Simulation summary

Nb3Si2 (space group P4/mbm) / HSE06 / formation energy -0.78 eV/atom
CsCuZnSe2 (space group Cmme) / vdW-DF3-opt1 (remark: doubtful: it includes the strain energy of another functional's geometry) / formation energy -0.72 eV/atom
Sr2LiAl7 (space group P-4m2) / LDA (remark: doubtful: it includes the strain energy of another functional's geometry) / formation energy -0.25 eV/atom
La2RhIn4Ge2 (space group I4/mmm) / BEEF-vdW (remark: doubtful: it includes the strain energy of another functional's geometry) / formation energy -0.52 eV/atom